Calculated properties

Ge(100)(2×1) with 0.5 ML OH and 0.5 ML H paired on each dimer, with OH confined to one side of the row, surface O atom (bonded to 2 H; donating an H bond to Cl, donating an H bond to O; 0.4 Å below the adsorbate-free surface's top heavy atom) beside reacted HCl (split into Cl (on Ge) and H2O (with OH from the slab, with no bond to the surface)), 0.78 nm⁻² coverage by HSE06 ΔSCF on r2SCAN+rVV10 geometries (remark: other products may be lower) → O 1s core-level binding energy (CLBE, from the surface's pre-adsorption vacuum level, aligned to one measured peak) 536.80 eV
NiSi(010) (clean surface, Pnma indexing, b = shortest axis), O atom (bonded to C and Ti, and to Ni of the surface) of intact adsorbed Ti(OiPr)4, 0.44 nm⁻² coverage by RPBE ΔSCF on r2SCAN+rVV10 geometries (remark: its lab check passed, but had no case like this; the thin slab distorts; the surface is metastable, as it has a lower form; partly dissociated, with a bond stretched by over 18%) → BE(O 1s) relative to the Fermi edge with single-line experimental calibration 531.38 eV
hydroxylated hexagonal La2O3(0001), with 10.0 OH per nm², surface O atom (bonded to H and 3 La, and to Al of the adsorbate; 0.1 Å above the adsorbate-free surface's top heavy atom) beside the adsorbed product of the step O-H* + O-AlMeCl* → (O)2AlCl* + CH4 (earlier: AlMe2Cl monomer binds at O-H and loses Me as CH4), coverage 0.83 per nm² by r2SCAN ΔSCF on r2SCAN+rVV10 geometries (remark: its lab check passed, but had no case like this; one of several forms of this termination; the surface is metastable, as it has a lower form; the product may have lower forms; a little less sure, as it converged slowly) → O 1s core-level binding energy (CLBE, from the surface's pre-adsorption vacuum level, aligned to one measured peak) 535.51 eV
pristine In0.5Ga0.5As(110), O atom (bonded to H and C, and to Ga of the surface) of intact adsorbed MeOH, 0.69 nm⁻² coverage by HSE06 ΔSCF on r2SCAN+rVV10 geometries (remark: its lab check passed, but had no case like this; the alloy is an ordered stand-in) → O 1s core-level binding energy (CLBE, from the surface's pre-adsorption vacuum level, aligned to one measured peak) 538.35 eV
α-cristobalite SiO2(101) with 4.9 single silanols per nm², O atom (in C9H17N2O3Zr; bonded to 2 O) of the adsorbed product of the step O-Zr(C5H5)(NMe2)2* + O3 → O-Zr(NMe2)2(C5H5O3)* (earlier: ZrCp(NMe2)3 binds at O-H and loses NMe2 as HNMe2), coverage 0.61 per nm² by HSE06 ΔSCF on r2SCAN+rVV10 geometries (remark: its lab check passed, but had no case like this; the product may have lower forms; less sure, as electrons probably drifted into a level that the hole pulls down) → O 1s core-level binding energy (CLBE, from the surface's pre-adsorption vacuum level, aligned to one measured peak) 540.51 eV, O 1s chemical shift referenced to the substrate's own O 1s line 2.56 eV
amorphous Ta2O5 surface at a coverage of 4.7 OH per nm², surface O atom (bonded to 2 Ta, and to Ta of the adsorbate; 1.9 Å below the adsorbate-free surface's top heavy atom) beside the adsorbed product of the step O-H* + O-Ta(NMe2)4* → (O)2Ta(NMe2)3* + HNMe2 (earlier: Ta(NMe2)5 binds at O-H and loses NMe2 as HNMe2), 0.79 nm⁻² coverage by HSE06 ΔSCF on r2SCAN+rVV10 geometries (remark: its lab check passed, but had no case like this; one small patch, and a learned potential made the glass; the surface is metastable, as it has a lower form; the product may have lower forms) → O 1s core-level binding energy (CLBE, from the surface's pre-adsorption vacuum level, aligned to one measured peak) 535.78 eV, O 1s chemical shift referenced to the substrate's own O 1s line 0.46 eV
β-Ga2O3 (010) surface without adsorbates, surface O atom (bonded to 2 Ga, and to Al of the adsorbate; 0.2 Å below the adsorbate-free surface's top heavy atom; one of 2 alike) beside reacted AlMe2(OiPr) (split into C4H10AlO (on Ga and O) and CH3 (on Ga)), 0.73 nm⁻² coverage by r2SCAN ΔSCF on r2SCAN+rVV10 geometries (remark: its lab check passed, but had no case like this; the surface is metastable, as it has a lower form; other products may be lower) → O 1s core-level binding energy (CLBE, from the surface's pre-adsorption vacuum level, aligned to one measured peak) 536.24 eV, O 1s chemical shift referenced to the substrate's own O 1s line -0.10 eV, initial-state part of BE(O 1s) − BE(substrate O 1s) -0.37 eV, O 1s final-state shift vs. the substrate line 0.27 eV
bare monoclinic HfO2(001), surface O atom (bonded to Hf, and to Cl of the adsorbate; 0.6 Å above the adsorbate-free surface's top heavy atom) beside reacted ClF3 (split into ClF (on O) and 2 × F (on Hf)), coverage 0.95 per nm² by r2SCAN ΔSCF on r2SCAN+rVV10 geometries (remark: its lab check passed, but had no case like this; the surface is metastable, as it has a lower form; other products may be lower) → O 1s core-level binding energy (CLBE, from the surface's pre-adsorption vacuum level, aligned to one measured peak) 538.36 eV, O 1s chemical shift referenced to the substrate's own O 1s line 2.31 eV, initial-state part of BE(O 1s) − BE(substrate O 1s) 1.70 eV, O 1s final-state shift vs. the substrate line 0.61 eV
F/AlN(0001) at θ = 0.75 F per surface Al, O atom (bonded to Mo, and to Al of the surface; one of 2 alike) of intact adsorbed MoO2Cl2, 1.00 nm⁻² coverage by PBEsol ΔSCF on r2SCAN+rVV10 geometries (remark: its lab check passed, but had no case like this; the slab has an unscreened polarization field; the slab's own field lowers the top's lines by roughly 0.55 eV against the substrate's; a bond of the surface opens) → O 1s core-level binding energy (CLBE, from the surface's pre-adsorption vacuum level, aligned to one measured peak) 538.65 eV
a-HfO2/a-SiO2 between TiN(001) electrodes with 1.7 extra O atoms per nm², O atom (bonded to 3 Hf at 1.95 to 2.21 Å; 3.3 Å from the defect's centre; 4.3 Å into the amorphous HfO2 from the electrode's outer plane) at Cl on O's site (2.4 Å into the amorphous HfO2 from the electrode's outer plane) in a stack by LAK ΔSCF on r2SCAN geometries (remark: atoms' shifts narrowly missed their lab check; one small model of the interface; the stack has a lower, rebuilt form; includes a wider rearrangement of the stack; the oxide's binding energies are probably too high) → O 1s XPS peak position in binding energy (EF = 0, calibrated to one measured peak) 532.15 eV
amorphous InGaZnO4 surface at a coverage of 6.9 OH per nm², surface O atom (bonded to Ga and Zn, and to Sn of the adsorbate; 0.7 Å below the adsorbate-free surface's top heavy atom) beside the adsorbed product of the step O-Sn(NMe2)3* + H2O → O-Sn(NMe2)2(OH)* + HNMe2 (earlier: Sn(NMe2)4 binds at O-H and loses NMe2 as HNMe2), 0.86 nm⁻² coverage by HSE06 ΔSCF on r2SCAN+rVV10 geometries (remark: its lab check passed, but had no case like this; one small patch, and a learned potential made the glass; the surface is metastable, as it has a lower form; the product may have lower forms) → O 1s core-level binding energy (CLBE, from the surface's pre-adsorption vacuum level, aligned to one measured peak) 534.92 eV, O 1s chemical shift referenced to the substrate's own O 1s line 0.39 eV
hydroxylated monoclinic ZrO2(-111), with 4.5 bridging OH per nm², surface O atom (bonded to H and Zr; accepting an H bond from O; 0.4 Å above the adsorbate-free surface's top heavy atom) beside intact adsorbed H2O2, coverage 0.75 per nm² by r2SCAN ΔSCF on r2SCAN+rVV10 geometries (remark: its lab check passed, but had no case like this; at best metastable, as a reacted form is lower; a bond of the surface opens) → O 1s core-level binding energy (CLBE, from the surface's pre-adsorption vacuum level, aligned to one measured peak) 535.98 eV, O 1s chemical shift referenced to the substrate's own O 1s line 1.32 eV, initial-state part of BE(O 1s) − BE(substrate O 1s) 0.10 eV, O 1s final-state shift vs. the substrate line 1.22 eV